DFT-PBEsol gives Co2MgNb (space group Fm-3m) a lowest zone-center optical phonon frequency (negative if imaginary) of 193.7 cm⁻¹.

DFT-PBEsol gives Cl6Cs2FeLi (space group Fm-3m) (remark: not the ground state) a lowest zone-center optical phonon frequency (negative if imaginary) of 56.61 cm⁻¹.

DFT-PBEsol gives SbSc3Se2 (space group C2/c) a lowest zone-center optical phonon frequency (negative if imaginary) of 68.21 cm⁻¹.

DFT-PBEsol gives AuPt5V4 (space group P4/mmm) a lowest zone-center optical phonon frequency (negative if imaginary) of 38.47 cm⁻¹.

DFT-PBEsol predicts that InPt4 (space group Imma) has a lowest zone-center optical phonon frequency (negative if imaginary) of 26.66 cm⁻¹.

MACE-MPA-0 (machine-learned potential) predicts that NiPd2Sb6 (space group P-31m) has a lowest zone-center optical phonon frequency (negative if imaginary) of 51.71 cm⁻¹.

DFT-PBEsol predicts that HfN4TiZr2 (space group C2/m) has a lowest zone-center optical phonon frequency (negative if imaginary) of 145.2 cm⁻¹.

PET-OMat-S (machine-learned potential) predicts that V4ZnAlC2 (space group P-6m2) has a lowest zone-center optical phonon frequency (negative if imaginary) of 94.25 cm⁻¹.